DFT results

[DFT-PBEsol] Hf4O (Pm-3m, no. 221): density of states within about 0.4 eV of the Fermi level = 0.736 states/eV per atom
[DFT-HSE06] Sc7Co2Se2 (Imm2, no. 44): density of states within about 0.4 eV of the Fermi level = 0.481 states/eV per atom
[r2SCAN+SOC] IrPd3As8 (R-3, no. 148): density of states within about 0.4 eV of the Fermi level = 0.327 states/eV per atom
[DFT-r2SCAN] Au14ZnIn (P4/mmm), Pd substituting for Au (site 2 of 5), 1 in 28: density of states within about 0.4 eV of the Fermi level = 0.311 states/eV per atom
[r2SCAN+rVV10] Ca2LaCu4Ga2 (C2/m, no. 12), neutral Cu vacancy (VCu) (10-fold site), 27-atom host supercell: density of states within about 0.4 eV of the Fermi level = 0.561 states/eV per atom
[LAK] Ca2AgSi3 (Fmmm, no. 69), Pt on the Ag site (PtAg), 1 in every 4 substituted: density of states within about 0.4 eV of the Fermi level = 0.206 states/eV per atom
[DFT-PBEsol] Pd4In3Al (P4/mmm, no. 123), Mg on the In site (MgIn) (next to 1 Al, 5 In and 8 Pd), 1 in every 12 substituted: density of states within about 0.4 eV of the Fermi level = 0.321 states/eV per atom
[DFT (LDA)] Hf2Si (I4/mcm, no. 140), Au on the Si site (AuSi), 1 in every 8 substituted: density of states within about 0.4 eV of the Fermi level = 0.661 states/eV per atom
[r2SCAN+SOC] ScTa11Nb20C16 (P3m1): density of states within about 0.4 eV of the Fermi level = 0.374 states/eV per atom
[DFT-HSE06] InGa2Sb3 (C222_1, no. 20): density of states within about 0.4 eV of the Fermi level = 0.377 states/eV per atom
[DFT-r2SCAN] Mg3Pt2PdGa3 (P31m), neutral Ga-on-Pt antisite, 27-atom cell: density of states within about 0.4 eV of the Fermi level = 0.326 states/eV per atom
[TM] Hf6C5 (R-3m, no. 166), neutral Hf vacancy (VHf) (site 3 of 3), 33-atom host supercell: density of states within about 0.4 eV of the Fermi level = 0.328 states/eV per atom
[SOGGA11] ScNi6Ge4 (P-6m2), Si substituting for Ge (9-fold site), 1 in 12: density of states within about 0.4 eV of the Fermi level = 0.517 states/eV per atom
[MVS] Zn2Al3 (P-3m1, no. 164), neutral interstitial B (B_i), 35-atom host supercell: density of states within about 0.4 eV of the Fermi level = 0.295 states/eV per atom
[DFT-PBEsol] TiTaNbCo9 (P4mm), neutral Co vacancy (next to 8 Co and 4 Nb), 48-atom cell: density of states within about 0.4 eV of the Fermi level = 1.232 states/eV per atom
[HISS] Ta2AlC MAX phase (P6_3/mmc, no. 194), Sc on the Ta site (ScTa), 1 in every 16 substituted: density of states within about 0.4 eV of the Fermi level = 0.223 states/eV per atom
[rVV10] BiSb2GaTe6 (P1, no. 1), neutral Te vacancy (VTe) (next to 2 Ga), 30-atom host supercell: density of states within about 0.4 eV of the Fermi level = 0.219 states/eV per atom
[rev-vdW-DF2] Mn2CoSn (F-43m, no. 216), Fe on the Sn site (FeSn), 12.5% Fe doping (remark: doubtful): density of states within about 0.4 eV of the Fermi level = 0.893 states/eV per atom, spin polarisation near the Fermi level = 41.07 %, net spin moment of the cell = 28.24 μB, largest spin moment on one atom = 3.282 μB
[mBEEF] W3VS6Se2 (Imm2, no. 44), As on the S site (As_S) (next to 3 W), 1 in every 12 substituted: density of states within about 0.4 eV of the Fermi level = 0.451 states/eV per atom
[DFT-r2SCAN] CaCu2Bi2O4Se2 (I4/mmm, no. 139): density of states within about 0.4 eV of the Fermi level = 0.500 states/eV per atom
[AM05] Zr3N2 (Immm, no. 71): density of states within about 0.4 eV of the Fermi level = 0.432 states/eV per atom
[r2SCAN+rVV10] PdNiGe (P4/nmm), As substituting for Pd, 1 in 8: density of states within about 0.4 eV of the Fermi level = 0.333 states/eV per atom
[DFT-HSE06] Ru3Pd4 (C2/m, no. 12): density of states within about 0.4 eV of the Fermi level = 0.868 states/eV per atom
[DFT-HSE06] Sc3Ni2Ga (P4/mmm, no. 123): density of states within about 0.4 eV of the Fermi level = 0.487 states/eV per atom
[DFT-PBEsol] TaTiRh2Cu8 (P-4m2, no. 115): density of states within about 0.4 eV of the Fermi level = 0.530 states/eV per atom, energy of mixing from TaRhCu4 and TiRhCu4 in the F-43m structure = -2.881 meV/atom
[HISS] Ag2Al (P4/nmm, no. 129), Pt on the Ag site (PtAg) (next to 12 Ag), 1 in every 16 substituted (remark: doubtful): density of states within about 0.4 eV of the Fermi level = 0.298 states/eV per atom
[DFT (LDA)] InB3P4 (P-4m2, no. 115), Se on the P site (SeP) (next to 4 B), 25% Se doping: density of states within about 0.4 eV of the Fermi level = 0.309 states/eV per atom
[DFT-PBEsol] Ti3CuPt2 (P4/mmm, no. 123): density of states within about 0.4 eV of the Fermi level = 1.090 states/eV per atom, shear modulus (Hill average) = 75.22 GPa, Young's modulus (Hill average) = 199.2 GPa, elastic constant C11 = 283.4 GPa, elastic constant C12 = 123.0 GPa, elastic constant C13 = 154.8 GPa
[DFT-r2SCAN] Hf3Ti4C2N5 (R3m), O substituting for N (site 2 of 5), 6.67% O: density of states within about 0.4 eV of the Fermi level = 0.316 states/eV per atom
[vdW-DF2] MnCoSn4 (C2/m, no. 12), Ni on the Co site (NiCo), 1 in every 4 substituted (remark: doubtful): density of states within about 0.4 eV of the Fermi level = 0.578 states/eV per atom, spin polarisation near the Fermi level = 1.85 %, net spin moment of the cell = 0.407 μB, largest spin moment on one atom = 3.636 μB
[HSE12] Mn2AgAl3 (P4/mmm, no. 123), neutral Al-on-Mn antisite (AlMn), 24-atom host supercell: density of states within about 0.4 eV of the Fermi level = 0.248 states/eV per atom, spin polarisation near the Fermi level = -21.18 %, net spin moment of the cell = 22.87 μB, largest spin moment on one atom = 3.713 μB
[DFT (LDA)] Hf5Ti2C7 (P-1, no. 2), neutral Ti-on-Hf antisite (TiHf) (site 1 of 3), 42-atom host supercell: density of states within about 0.4 eV of the Fermi level = 0.161 states/eV per atom